DFT results

Task: estimate the r2SCAN result for ScWCr (space group Imma, No. 74).
Answer: ⟨q_Bader⟩(Sc) 1.50 e, ⟨q_Bader⟩(W) -1.30 e and ⟨q_Bader⟩(Cr) -0.19 e

Task: estimate the r2SCAN+rVV10 result for AgIn2Te4 (space group I-4, No. 82).
Answer: formation enthalpy -0.28 eV atom⁻¹

Task: estimate the r2SCAN result for YAgIn5 (space group P4/mmm).
Answer: plasma energy ħω_p 5.82 eV, root-mean-square Fermi velocity 9.04 ×10⁵ m/s, λ × ρ0 14.1 ×10⁻¹⁶ Ω m², minimum plasma energy ħω_p 4.87 eV, maximum Drude plasma frequency 6.23 eV and resistivity scaling figure of merit ρλ for the best axis 12.6 ×10⁻¹⁶ Ω m²

Task: estimate the HSE06 result for Cs2CeI2Br4 (space group I4/mmm, No. 139).
Answer: calculated Eg^dir 2.21 eV, calculated SOC-corrected band gap 1.73 eV and calculated min. direct gap (incl. SOC) 1.92 eV

Task: estimate the r2SCAN result for CaCu3Se3 (space group R-3, No. 148).
Answer: electric field gradient Vzz at Ca -0.36 ×10²¹ V/m², Ca-site field-gradient asymmetry parameter 0.00, Ca quadrupolar coupling constant CQ (absolute value) 0.358 MHz, highest zero-field quadrupole resonance frequency of the Ca nuclei 0.077 MHz, electric field gradient Vzz at Cu 0.80 ×10²¹ V/m² and Cu-site field-gradient asymmetry parameter 0.90

Task: estimate the r2SCAN result for Bi6Ti3MoO18 (space group P1).
Answer: density of states effective mass for electrons 4.8 mₑ, effective density of states in the conduction band at 300 K 2.6e+20 cm^-3, gap to the next-higher conduction band 0.19 eV, effective mass of a hole (m*h) 6.4 mₑ, mdh* 8.5 mₑ and valence-band effective DOS at 300 K 6.3e+20 cm^-3

Task: estimate the r2SCAN result for TiNb2Si6 (space group C222).
Answer: Nb quadrupolar coupling constant CQ (absolute value) 14.6 MHz and highest zero-field quadrupole resonance frequency of the Nb nuclei 2.36 MHz

Q: What does r2SCAN give for Tb2OsB6 (space group Pbam, No. 55)?
A: The Fermi-level DOS including spin-orbit effects is 0.07 per eV per atom.